First-principles data

According to PET-OMAD-S (machine-learned potential), the (010) surface of orthorhombic Sr2Si (Pnma) (5.2 Å film) has a surface energy per unit area of 0.42 J m⁻².
At the DFT-PBEsol level, a (101̄0)-oriented surface of TaMoN₂ (P3̄m1, trigonal) (film thickness 7.5 Å) shows a surface energy per unit area of 2.37 J m⁻².
At the DFT-PBEsol level, the (010) surface of Al5P2As3 (Cm) (5.9 Å film) shows a surface energy per unit area of 0.93 J m⁻².
According to DFT (LDA), a (110)-oriented surface of Ni₂ZnCu (Fm3̄m, cubic) (film thickness 4.0 Å) has a surface energy per unit area of 2.12 J m⁻².
According to PET-OMat-S (machine-learned potential), a (100)-oriented surface of Pd₃Fe (Pmmn, orthorhombic) (film thickness 4.4 Å) has a surface energy per unit area of 1.41 J m⁻².
According to DFT-PBEsol, a (100)-oriented surface of HfVO₄ (Cmmm, orthorhombic) (film thickness 9.8 Å) has a surface energy per unit area of 0.95 J m⁻².
At the DFT-r2SCAN level, a (112̄0)-oriented surface of NaBiTe₂ (R3m, rhombohedral) (film thickness 5.2 Å) (remark: doubtful: it includes the strain energy of another functional's geometry) shows a surface energy per unit area of 0.18 J m⁻².
At the DFT-PBEsol level, a (100)-oriented surface of LaOs₂Si₂ (I4/mmm, tetragonal) (film thickness 4.2 Å) shows a surface energy per unit area of 2.27 J m⁻².
According to DFT-PBEsol, the (11-20) surface of Si2CGe (P3m1) (5.2 Å film) (remark: doubtful: it includes the strain energy of another functional's geometry) has a surface energy per unit area of 0.73 J m⁻².
According to RPBE, a (010)-oriented surface of Ta₆CN₅ (Amm2, orthorhombic) (film thickness 9.1 Å) (remark: doubtful: it includes the strain energy of another functional's geometry) has a surface energy per unit area of 3.09 J m⁻².
According to RPBE, a (100)-oriented surface of V₂RuCoSi₂ (Pmn2₁, orthorhombic) (film thickness 3.7 Å) (remark: doubtful: it includes the strain energy of another functional's geometry) has a surface energy per unit area of 2.28 J m⁻².
At the DFT-PBE level, a (112̄0)-oriented surface of SnSiC₂ (P3m1, trigonal) (film thickness 8.4 Å) shows a surface energy per unit area of 1.56 J m⁻².
According to SCAN, a (001)-oriented surface of rock salt lead(II) selenide (film thickness 15.3 Å) (remark: doubtful: it includes the strain energy of another functional's geometry) has a surface energy per unit area of 0.25 J m⁻².
At the DFT-PBEsol level, a (101̄0)-oriented surface of Ti₃CN₂ (P3̄m1, trigonal) (film thickness 7.8 Å) shows a surface energy per unit area of 3.37 J m⁻².
At the DFT-PBEsol level, a (100)-oriented surface of Cu₂TlSe₂ (I4/mmm, tetragonal) (film thickness 5.7 Å) shows a surface energy per unit area of 0.44 J m⁻².
At the DFT-PBEsol level, a (010)-oriented surface of CoNi₃Si₂ (P2₁/m, monoclinic) (film thickness 5.5 Å) shows a surface energy per unit area of 2.49 J m⁻².
At the DFT-PBE level, a (101̄0)-oriented surface of wurtzite gallium(III) nitride (film thickness 11.2 Å) shows a surface energy per unit area of 1.56 J m⁻².
At the DFT-PBEsol level, a (100)-oriented surface of Co₂Al₃ (C2/m, monoclinic) (film thickness 11.1 Å) shows a surface energy per unit area of 1.50 J m⁻².
At the DFT-r2SCAN level, the (10-10) surface of NiAs-type VP (P63/mmc) (5.3 Å film) (remark: doubtful: it includes the strain energy of another functional's geometry) shows a surface energy per unit area of 1.66 J m⁻².
At the MACE-MPA-0 (machine-learned potential) level, a (110)-oriented surface of B2 TiRu (film thickness 6.5 Å) shows a surface energy per unit area of 2.44 J m⁻².
At the PET-OMAD-S (machine-learned potential) level, the (010) surface of Ga2Te3 (Cc) (14.2 Å film) shows a surface energy per unit area of 0.36 J m⁻².
According to DFT-PBEsol, a (111)-oriented surface of ThTl₃ (Pm3̄m, cubic) (film thickness 5.5 Å) has a surface energy per unit area of 0.89 J m⁻².
At the DFT-r2SCAN level, a (100)-oriented surface of In₄GaBi₅ (I4̄m2, tetragonal) (film thickness 4.8 Å) (remark: doubtful: it includes the strain energy of another functional's geometry) shows a surface energy per unit area of 0.28 J m⁻².
According to optB88-vdW, a (101̄0)-oriented surface of TiPdGe (P6̄2m, hexagonal) (film thickness 7.6 Å) (remark: doubtful: it includes the strain energy of another functional's geometry) has a surface energy per unit area of 1.63 J m⁻².
At the PET-MAD-S 1.6 (machine-learned potential) level, the (100) surface of FeB-type TiSi (Pnma) (6.5 Å film) shows a surface energy per unit area of 2.68 J m⁻².
At the PBE+D3 level, a (001)-oriented surface of β-bismuth(III) arsenate (film thickness 11.6 Å) (remark: doubtful: it includes the strain energy of another functional's geometry) shows a surface energy per unit area of 0.82 J m⁻².
According to DFT-PBEsol, a (100)-oriented surface of FeCoNi (I4mm, tetragonal) (film thickness 4.9 Å) has a surface energy per unit area of 2.75 J m⁻².
At the DFT-PBEsol level, the (110) surface of TiAu2 (I4/mmm) (7.2 Å film) shows a surface energy per unit area of 1.44 J m⁻².
At the MACE-MPA-0 (machine-learned potential) level, a (112̄0)-oriented surface of ZrNbC₂ (R3̄m, rhombohedral) (film thickness 6.4 Å) shows a surface energy per unit area of 2.82 J m⁻².
According to DFT (LDA), a (100)-oriented surface of Al₅PAs₄ (I4̄m2, tetragonal) (film thickness 8.0 Å) (remark: doubtful: it includes the strain energy of another functional's geometry) has a surface energy per unit area of 0.98 J m⁻².
According to DFT-r2SCAN, a (100)-oriented surface of NiAgCu₂ (I4̄m2, tetragonal) (film thickness 3.7 Å) has a surface energy per unit area of 1.48 J m⁻².
At the SevenNet-l3i5 (machine-learned potential) level, the (010) surface of PdNi3 (P21/m) (3.6 Å film) shows a surface energy per unit area of 1.68 J m⁻².